Computed values

Crystal & Method & Remark & Reaction energy with each species adsorbed separately [eV] \\
\hline
cleavage of hydrogen from surface-bound CH$_{3}$CH$_{2}$CH$_{2}$CH$_{3}$, with CH$_{3}$CH$_{2}$CH$_{2}$CH$_{2}$ and H both staying adsorbed, on C54-TiSi$_{2}$(111) terminated by silicon & r2SCAN+rVV10//rev-vdW-DF2 & not checked against measurements & 0.08 \\